{"formula": "Sr₂HfZrO₆", "sg": "I4/m", "xc": "GGA-PBEsol", "electron effective mass [mₑ]": 0.66}
{"formula": "VPtNi", "sg": "Imm2", "case": "ε_[100] = +2%, uniaxial", "xc": "GGA-PBE", "volume [Å³ per atom]": 13.3}
{"formula": "HgAlInTe₂Se₂", "sg": "C2", "xc": "GGA-PBE", "lowest optical-branch frequency at the BZ center (negative for an imaginary mode) [cm^-1]": 35.01}
{"formula": "SnGe₆SeTe₆", "sg": "Cm", "case": "ε_[100] = +4.5%, uniaxial", "xc": "GGA-PBEsol", "remark": "doubtful: the gap is so narrow that the bands may be inverted", "hole eff. mass (directional harmonic avg.) [mₑ]": 0.276}